At the OFR2 level, Hf₂PSeS (No. 1) (remark: doubtful: it includes the strain energy of another functional's geometry) shows a mixing energy relative to Hf₂PSe₂ and Hf₂PS₂ in the R3̄m structure of 0.503 meV per atom.